Computed values

PBEsol on HSE06 geometries gives a titanium–lithium defect pair (Ti_{Ga}–Li_{Ga}) in monoclinic Ga2O3 (charge +1, spin 1, on the Ga site with 4 O at a mean 1.84 Å and the Ga site with 6 O at a mean 2.00 Å, about C1 symmetry, nucleus: O with 3 Ga at 1.85 to 2.01 Å, 3.93 Å from the atom with the most spin) an isotropic hyperfine parameter a for ¹⁷O of -15.4 MHz, an anisotropic ¹⁷O hyperfine coupling constant b (A∥ = a + 2b) of -18.5 MHz, a nuclear quadrupole coupling constant of ¹⁷O of 1.55 MHz and a site spin magnetisation (Voronoi-cell integration) of 0.229 electrons.
DD-PBE0 on HSE06 geometries predicts that a lanthanum–carbon defect pair (La_{Al}–C_{Al}) in alpha-Al2O3 (charge +2, spin 1/2, about C1 symmetry, nucleus: O with 3 Al at 1.79 to 1.98 Å, 2.08 Å from the atom with the most spin) has an isotropic hyperfine parameter a for ¹⁷O of -96.4 MHz, an anisotropic ¹⁷O hyperfine coupling constant b (A∥ = a + 2b) of -60.7 MHz and a site spin magnetisation (Voronoi-cell integration) of 0.364 electrons.
r²SCAN on HSE06 geometries gives an oxygen–oxygen defect pair (O_{i}–O_{i}) in cubic Y2O3 (charge -1, spin 1/2, about C1 symmetry, nucleus: O with 1 O at 1.46 Å and 3 Y at 2.21 to 2.39 Å, part of the defect, 5.63 Å from the atom with the most spin) (remark: this charge is never the stable one; in a test radical the isotropic part was over 25% off the all-electron value) an isotropic hyperfine parameter a for ¹⁷O of -0.14 MHz and an anisotropic ¹⁷O hyperfine coupling constant b (A∥ = a + 2b) of -0.31 MHz.
PBEsol on HSE06 geometries predicts that a nitrogen–aluminum defect pair (N_{O}–Al_{Ge}) in alpha-quartz GeO2 (charge 0, spin 1, about C1 symmetry, nucleus: O with 1 Al at 1.71 Å and 1 Ge at 1.71 Å, 2.82 Å from the atom with the most spin) has an isotropic hyperfine parameter a for ¹⁷O of -3.10 MHz, an anisotropic ¹⁷O hyperfine coupling constant b (A∥ = a + 2b) of -3.89 MHz, a nuclear quadrupole coupling constant of ¹⁷O of -5.60 MHz and a site spin magnetisation (Voronoi-cell integration) of 0.047 electrons.
DD-PBE0 on HSE06 geometries gives a zirconium–carbon defect pair (Zr_{Hf}–C_{O}) in monoclinic HfO2 (charge +1, spin 1/2, on the O site with 3 Hf at a mean 2.08 Å, about C1 symmetry, nucleus: O with 2 Hf at 2.04 to 2.13 Å and 1 Zr at 2.10 Å, 2.74 Å from the atom with the most spin) an isotropic hyperfine parameter a for ¹⁷O of -6.47 MHz, an anisotropic ¹⁷O hyperfine coupling constant b (A∥ = a + 2b) of -4.05 MHz, a nuclear quadrupole coupling constant of ¹⁷O of 0.59 MHz and a site spin magnetisation (Voronoi-cell integration) of 0.031 electrons.
PBEsol on HSE06 geometries gives a zirconium–zirconium defect pair (Zr_{Si}–Zr_{Si}) in alpha-quartz SiO2 (P3221) (charge -1, spin 1/2, about C1 symmetry, nucleus: O with 1 Si at 1.59 Å and 1 Zr at 1.97 Å, 4.64 Å from the atom with the most spin) (remark: a lower, rearranged state exists) an isotropic hyperfine parameter a for ¹⁷O of -16.2 MHz, an anisotropic ¹⁷O hyperfine coupling constant b (A∥ = a + 2b) of -3.33 MHz, a nuclear quadrupole coupling constant of ¹⁷O of -2.59 MHz and a site spin magnetisation (Voronoi-cell integration) of 0.023 electrons.
PBEsol on HSE06 geometries gives a molybdenum substitutional on titanium in tetragonal SrTiO3 (charge +1, spin 1/2, about C1 symmetry, nucleus: O with 1 Ti at 1.91 Å, 1 Mo at 2.02 Å and 2 Sr at 2.71 to 2.74 Å, 2.02 Å from the atom with the most spin) (remark: some of the distortion may be the host's own) an isotropic hyperfine parameter a for ¹⁷O of 3.00 MHz, an anisotropic ¹⁷O hyperfine coupling constant b (A∥ = a + 2b) of -2.47 MHz, a nuclear quadrupole coupling constant of ¹⁷O of -1.20 MHz and a site spin magnetisation (Voronoi-cell integration) of 0.028 electrons.
HSE06 gives Ta on Zr's site next to Y on Zr's site in monoclinic ZrO2 (P21/c) (charge +1, spin 1/2, about C1 symmetry, nucleus: O with 3 Zr at 2.07 to 2.18 Å, 2.68 Å from the atom with the most spin) an isotropic hyperfine parameter a for ¹⁷O of -9.87 MHz, an anisotropic ¹⁷O hyperfine coupling constant b (A∥ = a + 2b) of -10.4 MHz, a nuclear quadrupole coupling constant of ¹⁷O of 0.93 MHz, a η_EFG of 0.84, a site spin magnetisation (Voronoi-cell integration) of 0.060 electrons and a site-projected net spin of s character (PAW sphere) of 0.002 electrons.
PBEsol on HSE06 geometries gives a ruthenium substitutional on titanium in rutile TiO2 (P42/mnm) (charge +1, spin 3/2, about D2h symmetry, nucleus: O with 1 Ru at 1.93 Å and 2 Ti at 2.00 to 2.02 Å, 1.93 Å from the atom with the most spin, mean of 4 alike) an isotropic hyperfine parameter a for ¹⁷O of -1.21 MHz, an anisotropic ¹⁷O hyperfine coupling constant b (A∥ = a + 2b) of 4.70 MHz, a nuclear quadrupole coupling constant of ¹⁷O of -2.89 MHz and a site spin magnetisation (Voronoi-cell integration) of 0.175 electrons.
HSE06 gives a scandium–scandium defect pair (Sc_{Mg}–Sc_{Mg}) in periclase (MgO) (charge 0, spin 1, about D2h symmetry, nucleus: O with 6 Mg at 2.08 to 2.11 Å, 4.7 Å from the atom with the most spin, mean of 2 alike) an isotropic hyperfine parameter a for ¹⁷O of -1.01 MHz, an anisotropic ¹⁷O hyperfine coupling constant b (A∥ = a + 2b) of -0.13 MHz, a nuclear quadrupole coupling constant of ¹⁷O of 0.57 MHz, a η_EFG of 0.10 and a site spin magnetisation (Voronoi-cell integration) of 0.001 electrons.
PBEsol on HSE06 geometries gives a nitrogen–aluminum defect pair (N_{O}–Al_{Si}) in zircon (ZrSiO4) (charge +3, spin 1/2, about C1 symmetry, nucleus: O with 1 N at 1.16 Å and 2 Zr at 2.44 to 2.65 Å, 1.16 Å from the atom with the most spin) an isotropic hyperfine parameter a for ¹⁷O of 1.27 MHz, an anisotropic ¹⁷O hyperfine coupling constant b (A∥ = a + 2b) of -43.1 MHz, a nuclear quadrupole coupling constant of ¹⁷O of 6.54 MHz and a site spin magnetisation (Voronoi-cell integration) of 0.240 electrons.
r²SCAN on HSE06 geometries predicts that Bi on Zn's site in wurtzite ZnO (P63mc) (charge +2, spin 1/2, about C3v symmetry, nucleus: O with 4 Zn at 1.93 to 1.98 Å, 5.3 Å from the atom with the most spin, mean of 3 alike) (remark: in a test radical the isotropic part was over 25% off the all-electron value) has an isotropic hyperfine parameter a for ¹⁷O of -4.17 MHz and an anisotropic ¹⁷O hyperfine coupling constant b (A∥ = a + 2b) of -0.79 MHz.